formula; symmetry; case; method; remark; result
SiF2CH3 adsorbed on the F-precovered (14.5 nm⁻²), Si-terminated (112) surface of tetragonal MoSi2; -; slab cell with a surface area of 1.24 nm²; optB88-vdW//rev-vdW-DF2; "the same calculation in rev-vdW-DF2 missed its lab check on clean surfaces; the surface itself rearranges; the layer rearranges into a higher form than its reference, and a lower one may exist; an adsorbed state may be short-lived; the layer has a lower arrangement that the search missed; may include a further rebuilding of the surface"; "formation energy with CH4(g), SiH4(g), HF(g) and H2(g) as reference species -2.25 eV; shift in adsorption energy vs. the clean surface (positive if weaker) 1.10 eV"
bis(1-dimethylamino-2-methyl-2-propoxo)germanium adsorbed on hydroxylated α-Al2O3(0001), with 15.3 bridging OH per nm²; -; 0.73 intact molecules per nm²; r²SCAN+rVV10; -; "shortest donor-H-to-acceptor distance in O-H···O hydrogen bonds from the surface 1.79 Å; largest change in Ge-N bond length on adsorption -0.072 Å; largest change in Ge-O bond length on adsorption -0.028 Å; largest change in C-O bond length on adsorption 0.018 Å"
Al (aluminum); Fm-3m; brittle cleavage on a (111) plane containing an interstitial oxygen layer, 3.63 O atoms/nm² (1 per 4 primitive surface cells), charge-neutral supercell, cleaved between atomic layers 2.30 Å apart; PBEsol on rescaled r²SCAN geometries; not checked against measurements; "change in rigid work of separation per O atom relative to the pure crystal -0.84 eV; rigid-block cohesive strength estimated at the separation of maximum traction in r2SCAN 10.2 GPa; relative shift of the maximum traction from the pure-crystal value, estimated at the opening of maximum traction in r2SCAN -16.0 %"
cyclo[CH2CH2CH2CH2CH2CH]* → cyclo[CH2CH2CH2CH2CHCH]* + H* on Ru(0001); -; -; RPBE//rev-vdW-DF2; -; activation barrier relative to the adsorbed reactant 0.40 eV
a-In–Ga–Zn–O with cation ratio In:Ga:Zn = 4:2:3; -; "Zn atom (bonded to 4 O; 3.33 Å from the defect) at an O vacancy (charge 0; the missing O was bonded to 3 In; nearest metals In at 1.5 Å, In at 2.1 Å, In at 2.5 Å, Zn at 2.8 Å and Zn at 3.3 Å)"; HSE06 on r²SCAN geometries; "such values missed their lab check; a learned potential made the glass"; ⁶⁷Zn NQCC (C_Q) 27.2 MHz
H interstitial in an amorphous Ga-Zn mixed oxide (Ga:Zn = 1:2 by moles of metal); -; 156-atom supercell, sample 2, EF at the CBM, referenced to ½H2; r²SCAN; "a learned potential made the glass; not checked against measurements"; "E_form (q = +1, most stable site) -1.28 eV; lowest formation energy over sites at charge -1, considering only hydride configurations at -1 0.75 eV"
unsupported (100) nanosheet comprising 2 cationic layers of orthorhombic Pca21-HfO2; -; bare slab, polar direction along c; r²SCAN+rVV10; "not checked against measurements; the film left that phase as it relaxed, and what it became depends on the search"; average net cation charge from Bader analysis in cation layer 1 from the surface, mean of both surfaces 2.58 e
2H-MoS2 (P63/mmc) with As on 6.25% of the S sites (2.3×10²¹ cm⁻³); -; bulk layered crystal, periodic array of neutral dopants, at the undoped r2SCAN+rVV10 lattice, no spin-orbit coupling; r²SCAN on r²SCAN+rVV10 geometries; not checked against measurements; "Fermi level depth below the valence band maximum (undoped host, rigid-band approximation, same hole concentration) 0.709 eV; Fermi-level density of states N(EF) for the same number of holes in rigid host bands 8.5e+21 per eV per cm³"
a-In–Ga–Zn–O with cation ratio In:Ga:Zn = 4:1:1; -; "Zn atom (bonded to 5 O; 3.91 Å from the defect) at interstitial H (charge +1; as a hydroxyl; nearest metals In at 2.7 Å, Ga at 2.7 Å, In at 2.7 Å, In at 2.8 Å and In at 2.9 Å)"; r²SCAN; "not checked against measurements; a learned potential made the glass; without the cell's charged background, about 0.2 eV higher per unit of positive charge; with the core hole its sign may differ"; "initial-state Zn 1s core-level binding energy shift relative to the Zn average in the defect-free film 0.15 eV; initial-state contribution to the Zn 1s binding energy shift, referenced to the same atom with no defect present 0.08 eV"
a-SiOCN containing 11 at.% H (Si40O40N18C10H14 cell); -; one CO2 molecule, at one cell's bottleneck, in a ring of 8 Si, 2 C, 1 N and 5 O atoms, centred 1.86 Å from the nearest atom of the undisturbed glass, closest contact C to H 2.35 Å; r²SCAN+rVV10; "the glass is a bond-switching model; for the intact gas, which may also react with the glass"; "diffusion jump length λ 4.4 Å; largest net host-atom displacement for the hop across the barrier 0.9 Å; ETS − E(shallower site) for that single hop at coarser settings 0.21 eV; energy barrier for that single jump from its lower-energy side at coarser settings 1.21 eV"
gaseous CuH(vtms); -; name: hydrido(vinyltrimethylsilane)copper; ωB97X-D3(BJ); -; "Hirshfeld charge of the copper atom 0.21 e; Hirshfeld charge of the lone H atom attached to the central Cu atom -0.28 e; Hirshfeld charge on the vinyltrimethylsilane ligand 0.07 e"
Au adatom on free-standing tetravacancy graphene (missing one C and its 3 nearest neighbours); -; -; HSE06+rVV10 on r²SCAN+rVV10 geometries; the same calculation in r2SCAN+rVV10 missed its lab check; "Eb at the lowest-energy site, relative to the free atom (positive = bound) 1.76 eV; energy at the global minimum site vs. adatom on the pristine sheet -1.46 eV"
aqueous-phase silicon–nitrogen bond hydrolysis assisted by H2SO4 in silicon nitride modeled as the Si(NHSiH3)2F-NHSiH3 cluster; -; microsolvated by 3 additional H2O, c(preassociated etchant) = 1 mol/L, competing associative path, not the lowest path found; r²SCAN-D4/SMD//B3LYP-D4; "this method missed its lab check; rough, as a constrained structure stands in for a saddle; ωB97M-V's Si-N barriers are far below those from measured etch rates"; activation free energy at 25 °C (largest rise from the reactants or any earlier minimum) 65.1 kJ/mol
an isolated pair of neutral Li and Hg atoms; -; lowest electronic state found, relative to the separate atoms; scalar-relativistic ωB97M-V; not checked against measurements; "two-body interaction energy at 0.4 Å separation 765.4 eV; two-body interaction energy at 0.45 Å separation 551.5 eV; two-body interaction energy at 0.5 Å separation 406.5 eV; two-body interaction energy at 0.6 Å separation 234.6 eV; two-body interaction energy at 0.7 Å separation 143.8 eV; two-body interaction energy at 0.8 Å separation 91.34 eV"
amorphous InGaZnO4 with a low mass density of 5.53 g cm⁻³; -; O atom (bonded to 1 In, 1 Ga and 2 Zn at 1.94 to 2.22 Å), quenched sample no. 1, free of defects; HSE06 on r²SCAN geometries; "such values missed their lab check; a learned potential made the glass"; C_Q (e²qQ/h) of ¹⁷O -0.81 MHz
the reaction Ir(C2H4)2(Cp)* + O* → Ir(cyclo[CCHCHCHCH])(C2H4)2* + OH* on Ir(211); -; -; harmonic transition-state theory on optB88-vdW//rev-vdW-DF2; the same calculation in rev-vdW-DF2 missed its lab check on barriers; "log10 of the forward reaction rate per site in s⁻¹ at unit coverages and 200 °C 3.9; log10 of the forward reaction rate per site in s⁻¹ at unit coverages and 300 °C 5.7; log10 of the forward reaction rate per site in s⁻¹ at unit coverages and 400 °C 6.9; log10 of the reverse rate constant in s⁻¹ at 300 °C, per site at unit coverages -10.3"